{"compound": "H2Se on β-Si3N4(0001) with surface coverages of 6.0 NH2/nm² and 6.0 NH/nm²", "system": "adsorbed as the whole molecule, 0.67 per square nanometre", "method": "rev-vdW-DF2//r2SCAN+rVV10", "remark": "not checked against measurements; at best metastable, as a reacted form is lower in r2SCAN+rVV10", "E_ads (negative for stable adsorption) [eV]": -0.28}
{"compound": "clean (100)-oriented TiN surface", "system": "S atom (bonded to 2 H, and to Ti of the surface) of intact adsorbed H2S, surface coverage 0.86 nm⁻²", "method": "r2SCAN+rVV10", "length of the S–H bond [angstrom]": 1.35, "distance from adsorbate S to the bonded surface Ti atom [angstrom]": 2.70, "Δz above the uppermost heavy atom of the adsorbate-free surface [angstrom]": 2.6}
{"compound": "N on O's site in amorphous InGaZnO4 (cooled at 3 K/ps)", "system": "at an O site originally bonded to Zn at 1.98 Å, In at 2.15 Å, In at 2.17 Å, In at 2.19 Å", "method": "r2SCAN meta-GGA", "remark": "a learned potential made the glass; not checked against measurements, and a related check on crystals missed; a single hole may be bound too weakly; one site in one model", "donor level (0/+) below E_c [eV]": 0.85, "acceptor level (−/0) below E_c [eV]": 0.62, "donor level (0/+) above E_v [eV]": 0.70, "acceptor level (−/0) above E_v [eV]": 0.93}
{"compound": "scandium trialuminide (Al3Sc)", "space_group": "Pm-3m", "system": "vacancy-mediated Ag diffusion, Al-site substitutional–vacancy pair, vacancy also on the Al site", "method": "r2SCAN meta-GGA", "remark": "not checked against measurements", "solute–vacancy binding enthalpy at 0 K (positive when the pair is bound) [eV]": -0.08}